Simulation summary

Ba₃PbCu₄Te₈ [I4mm]; MACE-MPA-0 (machine-learned potential) (remark: doubtful: the cell and its end members may not have kept one structure); enthalpy of mixing ΔH_mix from the P4/nmm end members BaCuTe₂ and PbCuTe₂ -2.121 meV per atom